{"formula": "V₃Cr₅", "sg": "Cmmm", "case": "Mn_V defect (site 1 of 2), 1 of 12 replaced", "xc": "TM", "remark": "doubtful: it includes the strain energy of another functional's geometry", "substitutional energy [eV]": -0.08}
{"formula": "Sn4GeSi9", "sg": "Cm", "case": "neutral Sn vacancy (site 2 of 4), 42-atom cell, from the pure elements", "xc": "HSE06", "remark": "doubtful: it includes the strain energy of another functional's geometry", "defect formation enthalpy ΔH_f [eV]": 0.02}
{"formula": "TaNb₂N₃", "sg": "P3̄m1", "case": "C_N defect (site 4 of 4), 1 of 24 replaced", "xc": "HSE06", "mean density of states in a window of roughly ±0.4 eV centred on E_F [states/eV per atom]": 0.167}
{"formula": "Cu₂HgSiS₄", "sg": "Pmn2₁", "case": "Sn_Si defect, 1 of 4 replaced", "xc": "GW (G0W0 from r2SCAN)", "theoretical largest eigenvalue gap in the neighborhood of the Fermi level [eV]": 0.784, "theoretical energy gap between occupied and unoccupied states [eV]": 0.784}
{"formula": "Au7Cu2", "sg": "P-62m", "case": "(10-10) surface, 20.0 Å film", "xc": "BEEF-vdW", "workfunction [eV]": 5.24}
{"formula": "(001)-oriented Ca₄PtAu surface", "sg": "C2/c", "case": "5.5 Å thin film", "xc": "HSE06", "workfunction [eV]": 2.75}
{"formula": "VW₂CN₂", "sg": "P6̄m2", "case": "neutral Vac_V defect, 24-atom supercell, referenced to the pure elements", "xc": "optB88-vdW", "remark": "doubtful: it includes the strain energy of another functional's geometry", "defect formation enthalpy ΔH_f [eV]": 2.61}
{"formula": "Sc₂VAsO₈", "sg": "I4̄m2", "xc": "r2SCAN", "remark": "doubtful: two programs disagree under PBEsol", "extinction coefficient k at 193 nm": 1.154}